[anisotropic Eliashberg theory in r²SCAN] Ni₇Sn₈ in P2/m: Tc (anisotropic Eliashberg, r2SCAN) = 0.0 K
[anisotropic Eliashberg theory in r²SCAN] Ca₃Tl₄ in R3̄: Tc (anisotropic Eliashberg, r2SCAN) = 1.2 K
[anisotropic Eliashberg theory in r²SCAN] YCoGa₃Ge in I4mm: Tc (anisotropic Eliashberg, r2SCAN) = 0.0 K
[anisotropic Eliashberg theory in r²SCAN] Ca₃Cu₄Si₄ in Immm: Tc (anisotropic Eliashberg, r2SCAN) = 0.5 K
[anisotropic Eliashberg theory in r²SCAN] Sm₂TcAl₃ in P6₃/mmc: Tc (anisotropic Eliashberg, r2SCAN) = 0.0 K
[anisotropic Eliashberg theory in r²SCAN] Cu₇Ag in Fm3̄m: Tc (anisotropic Eliashberg, r2SCAN) = 0.0 K
[anisotropic Eliashberg theory in r²SCAN] Pt₂PdSi in Cmcm: Tc (anisotropic Eliashberg, r2SCAN) = 0.2 K
[anisotropic Eliashberg theory in r²SCAN] Sc₂HfS₄ in Cmmm: Tc (anisotropic Eliashberg, r2SCAN) = 5.4 K
[anisotropic Eliashberg theory in r²SCAN] SrErCd4 in P6/mmm: Tc (anisotropic Eliashberg, r2SCAN) = 0.0 K
[anisotropic Eliashberg theory in r²SCAN] Ti₅N₂ in C2/c: Tc (anisotropic Eliashberg, r2SCAN) = 0.2 K
[anisotropic Eliashberg theory in r²SCAN] Sc₄Ni₂InSi₄ in C2/m: Tc (anisotropic Eliashberg, r2SCAN) = 0.0 K
[anisotropic Eliashberg theory in r²SCAN] Sc3Ir3Ge2B in P-62m: Tc (anisotropic Eliashberg, r2SCAN) = 1.5 K
[anisotropic Eliashberg theory in r²SCAN] Ba₂CuAg in R3m: Tc (anisotropic Eliashberg, r2SCAN) = 0.0 K
[anisotropic Eliashberg theory in r²SCAN] La₂Y₂Rh₃ in I2₁3: Tc (anisotropic Eliashberg, r2SCAN) = 1.3 K
[anisotropic Eliashberg theory in r²SCAN] BaPd5Ge3 in Cmcm: Tc (anisotropic Eliashberg, r2SCAN) = 0.3 K
[anisotropic Eliashberg theory in r²SCAN] DyAgTl₂ in I4/mmm: Tc (anisotropic Eliashberg, r2SCAN) = 0.4 K
[anisotropic Eliashberg theory in r²SCAN] HfNbC₂ in R3̄m: Tc (anisotropic Eliashberg, r2SCAN) = 6.4 K
[anisotropic Eliashberg theory in r²SCAN] PaAs₂ in P4/nmm: Tc (anisotropic Eliashberg, r2SCAN) = 0.7 K
[anisotropic Eliashberg theory in r²SCAN] ZnZr₆N₄ in Cmcm: Tc (anisotropic Eliashberg, r2SCAN) = 0.8 K
[anisotropic Eliashberg theory in r²SCAN] Sm3InN in Pm-3m: Tc (anisotropic Eliashberg, r2SCAN) = 0.0 K
[anisotropic Eliashberg theory in r²SCAN] Mo₂BeB in Amm2: Tc (anisotropic Eliashberg, r2SCAN) = 1.4 K
[anisotropic Eliashberg theory in r²SCAN] Zr3Rh3In in Cmcm: Tc (anisotropic Eliashberg, r2SCAN) = 0.6 K
[anisotropic Eliashberg theory in r²SCAN] Ba₁₂Pt₅Ag in C2/m: Tc (anisotropic Eliashberg, r2SCAN) = 0.0 K
[anisotropic Eliashberg theory in r²SCAN] BaPdGe₂ in Pmmn: Tc (anisotropic Eliashberg, r2SCAN) = 0.2 K
[anisotropic Eliashberg theory in r²SCAN] ThSbTe in P4/nmm: Tc (anisotropic Eliashberg, r2SCAN) = 0.2 K
[anisotropic Eliashberg theory in r²SCAN] Y₃Pd₄ in R3̄: Tc (anisotropic Eliashberg, r2SCAN) = 0.0 K